Q: What does PBEsol give for substitutional Sc on the Zr site in Mg2ZrPt3 [No. 123] (1/4 substitution)?
A: The substitution energy is -0.3 eV.

Task: estimate the rev-vdW-DF2 result for TaAlSi [No. 153] (remark: doubtful: it includes the strain energy of another functional's geometry).
Answer: energy of formation -0.3 eV/atom

Q: What does PET-MAD-S 1.6 (machine-learned potential) give for the (110) surface of Zr2MoRh [Fm-3m] (6.9 Å film)?
A: The surface energy is 2.4 J/m2.

Task: estimate the PBEsol result for the (001) surface of NaRuBi2O6 [P21/c] (8.0 Å film) (remark: not the ground state).
Answer: surface energy 0.8 J/m2

Q: What does r2SCAN-L give for substitutional Ag on the Pd site in ZrPd2Au [No. 139] (1/16 substitution)?
A: The density of states within about 0.4 eV of the Fermi level is 0.375 states/eV per atom.

Q: What does PBEsol give for Mg substituting for In (6-fold site) in In7Sn3 [P63mc] (1 in 28) (remark: doubtful: the cells may differ in a second way, such as a distortion that only some of them made, so their differences needn't come from the stated change)?
A: The mean distance from the doped site to its 6 nearest neighbours is 3.109 Å.

Task: estimate the r2SCAN+rVV10 result for a free-standing 2D crystal of MnSeTe [No. 156] (number of layers: 2).
Answer: net moment 1.0 μB/atom

Task: estimate the LDA result for the (10-10) surface of Y3Pd2Ga3Ge [No. 189] (d_slab = 6.4 Å) (remark: doubtful: it includes the strain energy of another functional's geometry).
Answer: surface energy 1.7 J/m2

Q: What does PBEsol give for a (111)-oriented film of Rb2ZrBr6 (film thickness ~12 Å, plane indexed on the ordered lattice)?
A: The ionization energy is 6.3 eV.

Q: What does PBEsol give for Mg substituting for Ca in K2NiF4-type Ca2SiO4 [I4/mmm] (1 in 10)?
A: The substitution energy is 1.9 eV.

Task: estimate the BEEF-vdW result for BaAgAlGa2 [No. 5].
Answer: density of states within about 0.4 eV of the Fermi level 0.420 states/eV per atom

Q: What does r2SCAN give for W2AlInO8 [No. 15]?
A: The volume is 11 Å³/atom.

Task: estimate the HSE06 result for a (001)-oriented film of Y2Pt6Al (roughly 12 angstroms thick, using the ordered phase's crystallographic axes, outermost platinum atoms replaced by copper).
Answer: calculated band gap 0.0 eV

Task: estimate the HSE06 result for substitutional Br on the S site (site 2 of 3) in enargite-type Cu3SbS4 (1/16 substitution).
Answer: density of states within about 0.4 eV of the Fermi level 0.279 states/eV per atom

Q: What does r2SCAN give for the (11-20) surface of Ge5S2Se2Te [No. 160] (d_slab = 5.9 Å)?
A: The electron affinity is 4.3 eV.

Task: estimate the r2SCAN result for the (001) surface of cadmium metagermanate perovskite [No. 62] (d_slab = 10.5 Å).
Answer: surface energy 1.1 J/m2